Simulation summary

Calculations on Mg4Au3Bi (space group R-3m) with GGA-PBEsol yield a ΔHf of -0.44 eV per atom.
With r²SCAN, we obtain for Ta₂CN (space group No. 36) a ΔHf of -0.84 eV per atom.